Calculated properties

We ran HSE on a C atom (bonded to 4 Si at 1.85 to 1.92 Å; 3.2 Å from the defect's centre; 1.4 Å into the 4H-SiC from the interface at the Si face (0001) of 4H-SiC) at Si on C's site (charge +1; spin moment 1 μB; 1.2 Å into the 4H-SiC from the interface at the Si face (0001) of 4H-SiC) in a stack of SiO2 on 4H-SiC(0001) and (000-1) (remark: one small model of the interface) and found that its intrinsic-atomic-orbital (IAO) charge of C (ground state) is -1.06 e.